crystal, symmetry, method, result
BRu6Zr2, Fm-3m, r²SCAN, ⟨V_Bader⟩(Zr) 12.2 Å³; ⟨V_Bader⟩(Ru) 16.3 Å³; ⟨V_Bader⟩(B) 6.7 Å³
Ga2Nb6Ni, P-62m, r²SCAN, ⟨V_Bader⟩(Nb) 16.5 Å³; ⟨V_Bader⟩(Ni) 15.7 Å³; ⟨V_Bader⟩(Ga) 18.0 Å³
MgN4ScTa2, P2/m, r²SCAN, ⟨V_Bader⟩(Mg) 4.5 Å³; ⟨V_Bader⟩(Sc) 8.5 Å³; ⟨V_Bader⟩(Ta) 10.8 Å³; ⟨V_Bader⟩(N) 12.5 Å³
Ti3O3N2, Cm, r²SCAN, ⟨V_Bader⟩(Ti) 7.2 Å³; ⟨V_Bader⟩(O) 13.8 Å³; ⟨V_Bader⟩(N) 14.0 Å³
YMgRh, P-62m, r²SCAN, ⟨V_Bader⟩(Y) 16.6 Å³; ⟨V_Bader⟩(Mg) 7.3 Å³; ⟨V_Bader⟩(Rh) 37.8 Å³
lanthanum digermanide, Cmmm, r²SCAN, ⟨V_Bader⟩(La) 23.6 Å³; ⟨V_Bader⟩(Ge) 24.5 Å³
Ag4Au4Ba3, Immm, r²SCAN, ⟨V_Bader⟩(Ba) 27.2 Å³; ⟨V_Bader⟩(Ag) 24.3 Å³; ⟨V_Bader⟩(Au) 29.4 Å³
CsF6HPt, C2, r²SCAN, ⟨V_Bader⟩(Cs) 35.3 Å³; ⟨V_Bader⟩(Pt) 12.6 Å³; ⟨V_Bader⟩(H) 0.9 Å³; ⟨V_Bader⟩(F) 15.8 Å³
MnRuIrGe, F-43m, r²SCAN, ⟨V_Bader⟩(Mn) 9.3 Å³; ⟨V_Bader⟩(Ru) 15.4 Å³; ⟨V_Bader⟩(Ir) 18.0 Å³; ⟨V_Bader⟩(Ge) 11.9 Å³
TmMn12, I-4m2, r²SCAN, ⟨V_Bader⟩(Tm) 16.4 Å³; ⟨V_Bader⟩(Mn) 15.7 Å³
NSc6Zr2, C2/c, r²SCAN, ⟨V_Bader⟩(Sc) 17.6 Å³; ⟨V_Bader⟩(Zr) 37.1 Å³; ⟨V_Bader⟩(N) 15.4 Å³
GeRu5V2, Pbam, r²SCAN, ⟨V_Bader⟩(V) 9.0 Å³; ⟨V_Bader⟩(Ru) 15.5 Å³; ⟨V_Bader⟩(Ge) 12.1 Å³
Rb4PbMg3F12, Im-3m, r²SCAN, ⟨V_Bader⟩(Rb) 23.3 Å³; ⟨V_Bader⟩(Pb) 18.8 Å³; ⟨V_Bader⟩(Mg) 4.7 Å³; ⟨V_Bader⟩(F) 15.0 Å³
K2HfTeSe2, Cmcm, r2SCAN+rVV10, ⟨V_Bader⟩(K) 23.2 Å³; ⟨V_Bader⟩(Hf) 15.2 Å³; ⟨V_Bader⟩(Te) 58.7 Å³; ⟨V_Bader⟩(Se) 38.3 Å³
Al2Ca3Ni2, Pbcm, r²SCAN, ⟨V_Bader⟩(Ca) 15.4 Å³; ⟨V_Bader⟩(Ni) 28.5 Å³; ⟨V_Bader⟩(Al) 24.8 Å³
BaZn2, C2/m, r²SCAN, ⟨V_Bader⟩(Ba) 31.0 Å³; ⟨V_Bader⟩(Zn) 26.8 Å³